Compound  Symmetry  Case  Method  Remark  Electrical resistivity at 300 K [μΩ·cm]
TaRh2Ru  P4/mmm  cell parameters taken from TaRh2Ni  DFT (r2SCAN)  -  10
Sc2PdCu  P4/mmm  on the lattice of Sc2PdAg  DFT (r2SCAN)  doubtful  25
LiRhIn2  Fm-3m  -  DFT (r2SCAN)  doubtful: two programs disagree under PBEsol  9
MgYAl4  Immm  -  DFT-PBEsol  -  16
MoRh2  Cmcm  -  DFT (r2SCAN)  -  23
YZnCuSi2  I-4m2  -  DFT-PBEsol  -  24
HfPt6Ga  P4/mmm  -  DFT-PBEsol  -  28
Sc6Ga2O  Fm-3m  cell parameters taken from Sc6Al2O  DFT-PBEsol  -  60